First-principles data

the gas-phase dissociation Ti(vinyl)4 → Ti(vinyl)3 + C2H3; CCSD(T)//ωB97X-D3(BJ) (remark: not checked against measurements); bond dissociation energy at 0 K 2.75 eV
gas-phase dissociation NbCl4(OtBu) → NbCl4 + OtBu; ωB97M-V//ωB97X-D3(BJ) (remark: not checked against measurements); bond dissociation energy at 0 K 3.35 eV
gas-phase Y(i-Pr)Cl$_{2}$ → YCl$_{2}$ + i-Pr; ωB97M-V//ωB97X-D3(BJ) (remark: not checked against measurements); bond dissociation energy at 0 K 2.66 eV
gas-phase dissociation AsH(OiPr)2 → AsH(OiPr) + OiPr; r2SCAN-D4//ωB97X-D3(BJ) (remark: not checked against measurements); bond dissociation energy at 0 K 2.94 eV
gas-phase dissociation Pt(OH)(acac) → Pt(OH) + acac, acac: acetylacetonato; r2SCAN-D4//ωB97X-D3(BJ) (remark: not checked against measurements); bond dissociation energy at 0 K 3.58 eV
gas-phase dissociation SnCl2(NHMe2) → SnCl(NHMe2) + Cl; CCSD(T)//ωB97X-D3(BJ) (remark: not checked against measurements); bond dissociation energy at 0 K 4.17 eV
gas-phase dissociation SbCl2(OiPr) → SbCl2 + OiPr; CCSD(T)//ωB97X-D3(BJ) (remark: not checked against measurements); bond dissociation energy at 0 K 3.34 eV
gas-phase dissociation Co(CO)2(NO)(NMe3) → Co(CO)2(NMe3) + NO; PBE0-D3(BJ)//ωB97X-D3(BJ) (remark: not checked against measurements); bond dissociation energy at 0 K 2.02 eV
the gas-phase dissociation TaCl5(OH2) → TaCl5 + H2O; CCSD(T)//ωB97X-D3(BJ) (remark: not checked against measurements); bond dissociation energy at 0 K 0.73 eV
gas-phase dissociation WCl5(OSiMe3) → WCl4(OSiMe3) + Cl; B2GP-PLYP-D3(BJ)//ωB97X-D3(BJ) (remark: not checked against measurements); bond dissociation energy at 0 K 2.41 eV
gas-phase dissociation BH(tBu)2 → B(tBu)2 + H; r2SCAN-D4//ωB97X-D3(BJ) (remark: not checked against measurements); bond dissociation energy at 0 K 4.17 eV
gas-phase dissociation MgCp(SiMe3) → Mg(SiMe3) + Cp; B2GP-PLYP-D3(BJ)//ωB97X-D3(BJ) (remark: not checked against measurements); bond dissociation energy at 0 K 3.64 eV